First-principles data

TeO3 (R-3c), -2.4% uniaxial strain along [0001] | PBEsol | directional harmonic mean hole mass ⟨1/m_h*⟩⁻¹: 2.399 m₀ | ΔE vs. the undeformed cell: 3.888 meV atom⁻¹ | axial stress under uniaxial loading (tensile positive): -4.324 GPa
Ta3FePd (Cmme) | r²SCAN | net magnetization: 0.4 μB/atom